First-principles data

Within DD-PBE0 on HSE06 geometries, a Mg-for-Al substitution neighboring a N monovacancy in wurtzite aluminium nitride (charge -1, spin 1/2, about Cs symmetry, nucleus: N with 4 Al at 1.88 to 1.90 Å, 1.9 Å from the atom with the most spin, mean of 2 alike) is found to have a ¹⁴N isotropic hyperfine coupling constant of 12.7 MHz, a ¹⁴N anisotropic hyperfine constant b (A∥ = a + 2b) of 1.13 MHz, a ¹⁴N NQCC of 0.13 MHz and a Voronoi spin population of the atom of 0.025 electrons.

Te on O's site in bixbyite In2O3 (Ia-3) (net spin 0 μB at charge +6 and 1 μB at charge +5, in a metastable form at charge +6) was studied in r²SCAN + one-dimensional multiphonon theory with HSE06 coupling (remark: it has rearranged away from the named sites; a lower state was found; one charge is never the lowest (negative U); an unsure charge correction; one vibration describes it poorly; from an extrapolated curve; other routes probably dominate; such values missed their lab check badly, and real capture can be far faster), where its electron capture cross-section σn at 300 K via direct multiphonon emission, defect charge q = +6 before capture equals 7e-15 cm².

Within transition-state theory with Eckart tunneling on r²SCAN-D4//ωB97X-D3(BJ), the gas-phase protolysis Al(CH3)2Cl + PH3 → Al(CH3)(PH2)Cl + CH4 (remark: the same calculation in ωB97M-V missed its lab check on rates) is found to have a log10 rate constant (cm3 molecule-1 s-1, 100 °C, high-P limit) of -23.3, a log10 rate constant (cm3 molecule-1 s-1, 200 °C, high-P limit) of -21.3, a log10 rate constant (cm3 molecule-1 s-1, 300 °C, high-P limit) of -19.9 and a log10 rate constant (cm3 molecule-1 s-1, 400 °C, high-P limit) of -18.8.

Within HSE06 on r²SCAN geometries, an O atom (bonded to 3 In; 2.83 Å from the defect) at interstitial H (charge -1; as a hydroxyl; nearest metals Ga at 2.6 Å, In at 2.7 Å, In at 2.7 Å, Zn at 2.8 Å and Zn at 2.8 Å) in amorphous In-Ga-Zn oxide (In:Ga:Zn = 3:1:2) (remark: such values missed their lab check; a learned potential made the glass; metals trap two of the electrons, and in HSE06 such forms are almost never as stable as charge +1; includes a lasting rearrangement of the glass) is found to have an oxygen-17 quadrupolar coupling C_Q of 5.09 MHz.

Within RPBE//rev-vdW-DF2, the reaction OCHCHCO* → OCCHCO* + H* on Rh(100) is found to have an activation energy (Ea) relative to the adsorbed reactant state of 0.47 eV and an ETS − E(gas-phase reactant) of -0.83 eV.

Within DFT-HSE06, Ni in an interstitial position in monoclinic hafnium(IV) oxide (spin state with total moment 1 μB for defect charge +1 and 0 μB for defect charge 0) is found to have a (+/0) donor level above the valence band of 4.56 eV and a (+/0) donor level below the conduction band of 1.16 eV.

An O monovacancy neighboring H in an interstitial position in zirconium(IV) silicate (ZrSiO4) (I41/amd, tetragonal) (charge +1, Cs symmetry, local vibrational mode: the highest of 2, mainly a stretch of Si-H) was studied in PBEsol at r²SCAN's lattice (remark: the H fills the vacancy; rough, as the stretch pulls hard on its neighbours), where its vibrational frequency in the harmonic approximation equals 1956 1/cm.

A C-for-N substitution neighboring H in an interstitial position in h-boron nitride (P63/mmc, hexagonal) (at the measured lattice, charge -1, spin 1/2, about C3v symmetry, nucleus: N with 3 B at 1.44 to 1.45 Å, 5.16 Å from the atom with the most spin, mean of 3 alike) was studied in DD-PBE0 on HSE06 geometries (remark: this charge is never the stable one), where its ¹⁴N isotropic hyperfine coupling constant equals 1.08 MHz, its ¹⁴N anisotropic hyperfine constant b (A∥ = a + 2b) equals 0.13 MHz, its ¹⁴N NQCC equals -0.13 MHz and its Voronoi spin population of the atom equals 0.004 electrons.

the reaction AlH(CH3)2* → Al(CH3)2* + H* on Al-terminated RuAl(100) precovered with 1.9 tmm per nm² (1.07 nm² cell, tmm: trimethylenemethane) was studied in r²SCAN+rVV10//rev-vdW-DF2 (remark: the same calculation in rev-vdW-DF2 missed its lab check on clean surfaces' barriers), where its activation energy (Ea) relative to the adsorbed reactant state equals 1.51 eV, its reverse barrier height, Eb,rev, from products at infinite separation on the surface equals 0.60 eV, its ETS − E(gas-phase reactant) equals -0.74 eV and its difference in gas-referenced transition-state energy between the covered and clean surfaces (covered − clean) equals 0.21 eV.

An H atom (of a hydroxyl; nearest O at 0.967 and 2.50 Å; its O has Zn at 2.06 Å (which has 4 O), Zn at 2.07 Å (4 O), In at 2.27 Å (5 O)) at an O vacancy holding two H (charge +2; as one H on metal and a hydroxyl; the missing O was bonded to 3 In and 1 Zn; nearest metals In at 2.1 Å, In at 2.1 Å, Zn at 2.5 Å, In at 2.6 Å and Zn at 3.2 Å) in amorphous indium gallium zinc oxide with an atomic ratio of In:Ga:Zn = 2:1:3 was studied in HSE06 on r²SCAN geometries (remark: such values missed their lab check, which had only other elements; a learned potential made the glass), where its ²H quadrupolar coupling constant (C_Q) equals 0.302 MHz and its EFG asymmetry parameter η equals 0.01.

Mn migration by the vacancy mechanism in IrSi (Pnma) (on Ir's site, paired with a vacancy of Ir, axes b < a < c) was studied in DFT-r2SCAN (remark: not checked against measurements; activation energies built on it missed their lab check), where its migration energy along [010] equals 2.55 eV, its upper-bound activation energy for migration in three dimensions equals 3.11 eV and its highest transition-state energy among the impurity hops, referenced to the ground-state impurity–vacancy complex equals 2.54 eV.

Within DFT-r2SCAN, an O atom (bonded to 2 Ga and 1 Zn; 2.61 Å from the defect) at an O vacancy holding one H (charge +1; as H on metal; the missing O was bonded to 2 Ga and 1 Zn; nearest metals Ga at 1.6 Å, Ga at 2.0 Å, Zn at 2.5 Å, Zn at 3.1 Å and Zn at 3.3 Å) in amorphous Ga-Zn oxide (Ga:Zn = 1:1) (remark: not checked against measurements; a learned potential made the glass; without the cell's charged background, about 0.2 eV higher per unit of positive charge; with the core hole its sign may differ) is found to have an initial-state O 1s core-level binding energy shift relative to the O average in the defect-free film of -0.47 eV and a defect-induced initial-state shift in the O 1s binding energy of the same atom of 0.22 eV.

a Si dangling bond (backed by one Ge, one O and one Si) with added H near the interface of SiO2 on Si0.5Ge0.5(001) strained to Si (at a depth of 0.7 Å in the Si0.5Ge0.5 from interface 2) was studied in DFT-HSE06 (remark: one site in one model), where its net spin moment, q = 0 equals 0.00 μB.

a shorted capacitor of polar (Pca21) HfO2 (111) between Ru(0001) electrodes (6 cation planes thick, hcp Ru strained to fit the film, abrupt single-domain model, polarization counted from cubic fluorite, with 1/2 N added for each outermost cation at its top interface, polarized toward the top interface, at the interface that the polarization points toward) was studied in r²SCAN+rVV10 (remark: not checked against measurements), where its interface distance d from the film's terminal cations to the electrode's first atomic layer equals 2.93 Å, its Δz_buckling (first electrode layer) equals 0.17 Å, its area-normalized Bader charge of the adjacent half-electrode equals 3.49 e/nm², its average Bader charge per N atom in the film's outermost N layer equals -1.14 e, its average Bader charge per O atom in the film's outermost O layer equals -1.27 e and its height of the film's outermost N atom relative to its last cation plane equals 1.80 Å.

Within HSE06 on r²SCAN geometries, an extra Ca atom in amorphous Zn2SiO4 (charge +2, mean over cells) (remark: not checked against measurements; a learned potential made the glass; a lower path may be missing) is found to have an effective migration barrier over 10 Å, measured from the lowest site of 2.54 eV.

A C atom (in C6H18N3Zr; bonded to 2 H, N and C; one of 2 alike) of the adsorbed product of the step O-Zr(NEtMe)3* + NH3 → O-Zr(NH2)(NEtMe)2* + HNEtMe (earlier: Zr(NEtMe)4 binds at O-H and loses NEtMe as HNEtMe) on α-cristobalite SiO2(101) with 4.9 Q³ silanols/nm² (adsorption density 0.61 nm⁻²) was studied in r²SCAN+rVV10 (remark: the product may have lower forms), where its bonded C–H distance equals 1.10 Å, its bonded C–N distance equals 1.46 Å, its d(C–C) equals 1.53 Å and its vertical distance above the highest heavy atom of the adsorbate-free surface equals 2.2 Å.

Within r²SCAN+rVV10, a 5-layer stack of InSe in AbbA BccB CaaC BccB CaaC stacking (bottom-up stacking notation, uppercase anions) (remark: not checked against measurements) is found to have a change in average atomic-site electrostatic potential from layer 4 to layer 5 (numbered from the bottom up) of -16.3 mV and an interlayer electron transfer from layer 4 up to layer 5 of 0.45 ×10¹² cm⁻².

Within HISS, C on O's site in wurtzite ZnO (P63mc) (net spin 3 μB at charge +1 and 2 μB at charge 0) (remark: one charge is never the lowest (negative U); this method missed its lab check) is found to have a (+/0) donor level above the valence band of 1.89 eV and a (+/0) donor level below the conduction band of 1.57 eV.

A surface Si atom (bonded to 3 Co and 3 Si, and to Sn of the adsorbate; 0.1 Å below the adsorbate-free surface's top heavy atom) beside intact adsorbed SnCl4 on bare CoSi2(111), ending in a Si-Co-Si trilayer (coverage 0.91 per nm²) was studied in RPBE ΔSCF on r²SCAN+rVV10 geometries (remark: its lab check passed, but had no case like this; partly dissociated, with a bond stretched by over 18%; at best metastable, as a reacted form is lower), where its BE(Si 2p3/2) relative to the Fermi edge with single-line experimental calibration equals 99.24 eV and its EB(Si 2p3/2) − EB(substrate Si 2p3/2) equals -0.26 eV.

Within r²SCAN + harmonic transition-state theory, oxygen vacancy near the HfSiO4/Si(001) interface (7.1 Å into the amorphous HfSiO4 from interface 1, the upper (001) face of Si against HfSiO4, total charge +1, reaction: H in the O vacancy → the vacancy + H on a nearby anion) (remark: one path at one site in one model; the products have a lower arrangement; only H's modes are counted; no tunnelling; not checked against measurements) is found to have a H/D KIE for the reverse step at 125 °C of 5.0 and a H/D KIE for the reverse step at 400 °C of 2.8.

Within RPBE ΔSCF on r²SCAN+rVV10 geometries, a surface N atom (bonded to 5 Ti, and to Si of the adsorbate; 0.1 Å above the adsorbate-free surface's top heavy atom) beside intact adsorbed SiH3Cl on bare (100) face of TiN (adsorption density 0.86 nm⁻²) (remark: its lab check passed, but had no case like this; at best metastable, as a reacted form is lower) is found to have a BE(N 1s) relative to the Fermi edge with single-line experimental calibration of 397.24 eV and an EB(N 1s) − EB(substrate N 1s) of 0.02 eV.

NH3-assisted hydrolysis of the Si–N bond in the SiCN cluster model Si(CH2SiH3)(OH)2-NHSiH3 in aqueous solution (associative pathway, 3 additional explicit waters, etchant concentration 1 mol/L) was studied in ωB97M-V/SMD//B3LYP-D4 (remark: this method missed its lab check; in ωB97M-V/SMD it lies below a neighboring minimum, so is no barrier from that side), where its ΔG(separated reactants → Si-N cleavage TS3) at 25 °C equals 34.4 kJ/mol.

Within r²SCAN+rVV10, ZB Al0.67Sc0.33N:Si,C (8.33% of cations replaced by Si, 8.33% of anions by C) (zero stress, one Al28Sc16Si4C4N44 special quasirandom structure (SQS)) is found to have a CN_eff(N) of 3.8, a d_mean(N), bond length of 1.943 Å, a CN_eff(C) of 3.6 and a d_mean(C), bond length of 1.929 Å.

Within DFT-r2SCAN, a Zn atom (neighbours O at 1.92, 1.93, 2.00 and 2.08 Å; nearest metal Zn at 2.96 Å; 2.37 Å from the defect) at interstitial H (charge +1; as a hydroxyl; nearest metals Zn at 2.4 Å, Ga at 2.4 Å, Zn at 2.6 Å, In at 2.7 Å and Ga at 2.8 Å) in amorphous indium gallium zinc oxide with an atomic ratio of In:Ga:Zn = 1:1:4 (remark: such values missed their lab check; a learned potential made the glass; includes a lasting rearrangement of the glass) is found to have an electric quadrupole interaction constant C_Q(⁶⁷Zn) of 21.2 MHz and an EFG asymmetry parameter η of 0.67.

initially clean Si(111)-(2×2) adatom–rest-atom surface after adsorption of 7.8 F atoms per nm² (1.53 nm² slab cell) was studied in RPBE//r²SCAN+rVV10 (remark: a rebuilt layer, which a real surface needn't reach; r2SCAN+rVV10 missed its lab check on level shifts), where its vacuum potential energy step change from the unmodified surface, relative to the deep-slab potential equals 1.16 eV.

the reaction Al(C2H5)3Cl* + ZrCpCl2* → Zr(C2H5)CpCl2* + Al(C2H5)2Cl* on Al-terminated D023-ZrAl3(110) was studied in harmonic transition-state theory on RPBE//rev-vdW-DF2 (remark: a bond is so stretched that an adsorbate may be little more than its pieces; further bonds break past the saddle), where its log₁₀(k_−1/s⁻¹), reverse step, per site with θ = 1 for each reacting adsorbate, T = 300 °C equals -0.4.

Within LC-ωPBE-D3(BJ)/SMD//B3LYP-D4, water-induced Si–N bond scission in aqueous Si(OH)3-N(CH3)SiH3 (a molecular model of SiCN) (+3 explicit H2O, pure H2O, associative) (remark: this method missed its lab check; ωB97M-V's Si-N barriers are far below those from measured etch rates) is found to have a Gibbs energy of activation at 25 °C taken as the largest increase from the reactants or any preceding minimum of 81.3 kJ/mol and a common logarithm of the transition-state theory (TST) rate per bond per second in pure water at 25 °C of -1.5.

manganese diffusion along the (10-12)[1-210] symmetric tilt grain boundary in hexagonal close-packed ruthenium was studied in DFT-r2SCAN (remark: this method missed its lab check; may depend on the cell's width), where its activation energy in the easiest direction minus the bulk value equals -1.27 eV and its segregation-corrected activation energy difference, Qgb + E_seg − Q_bulk (easiest direction) equals -1.65 eV.

The recoil ejection of SO from the surface of monolayer of MoS2, then modified (added O: 8.6 per nm²) (kick along the outward normal to the group SO as a whole, which has 2 S-O bonds to the surface and whose S lies 3.25 Å below the highest atom, 1.40 nm² cell at 0 K) was studied in r²SCAN molecular dynamics (remark: not checked against measurements; may be off, as the trajectory didn't conserve energy well; the threshold for a recoil of one of its atoms alone could be quite different), where its Eth for ejection of S as SO2 equals 2.97 eV.

Within DFT-HSE06, a Ca-for-Ga substitution neighboring an O monovacancy in monoclinic gallium sesquioxide (charge 0, spin 1/2, on the O site with 3 Ga at a mean 1.91 Å and the Ga site with 6 O at a mean 2.00 Å, about C1 symmetry, nucleus: Ga with 3 O at 1.83 to 1.86 Å, with the most spin) (remark: this charge is never the stable one; the isotropic part lacks core polarization) is found to have an isotropic hf interaction constant a of ⁶⁹Ga of 2253 MHz and a Ga-69 dipolar hyperfine constant A_dip (A∥ = A_iso + 2A_dip) of 82.2 MHz.

The reaction Al* + 3 HCl(g) + PEt3(g) → Al vacancy holding 3 H + AlCl3(PEt3)(g) at a top Al atom (originally bonded to 3 O) on pristine α-Al2O3(0001) (1.37 nm² slab cell) was studied in ωB97M-V//r²SCAN+rVV10 (remark: not checked against measurements), where its energy of the overall reaction per atom removed equals -2.93 eV.

Within HSE06-D3(BJ)//r²SCAN+rVV10, the reaction Ti(Me2amd)3* + F* → Ti vacancy + TiF(Me2amd)3(g) (Me2amd = N,N'-dimethylacetamidinate) at a top Ti atom (originally bonded to 4 O and 2 F) on fluorinated anatase TiO2(101), with 10.3 F per nm² (1.16 nm² cell) (remark: not checked against measurements; a state may be metastable; crowded by its periodic images) is found to have an E_des of the etch product of 3.40 eV.